Hg3S4Tl2(20-1) in C2/c, no. 15, S-terminated, with Hg and Tl beneath, from the bulk band edges; r²SCAN+rVV10; ionisation energy: 5.73 eV
4H-CSi in P6_3mc, no. 186, point defect Be_{Si}; DFT-HSE06 (remark: shallow levels aren't counted); upper limit of the stable charge-state range: 0 e; lower limit of the stable charge-state range: -2 e
CrN2(10-12) in P6_3/mmc, no. 194, CrN2-terminated, with CrN2 beneath; DFT-r2SCAN; outward relaxation of surface Cr atoms relative to the slab center: -0.16 Å; outward relaxation of surface N atoms relative to the slab center: -0.06 Å
N5Si3Y in P2_12_12_1, no. 19, point defect N_{Si}, site 4a at 0.03 0.66 0.84, in the growth that favours it most; r²SCAN with HSE06 band edges (remark: further charges may be stable); energy of formation for net charge +1 with the electron chemical potential at the VBM: 4.85 eV; energy of formation for net charge 0 with the electron chemical potential at the VBM: 7.11 eV; energy of formation for net charge -1 with the electron chemical potential at the VBM: 10.19 eV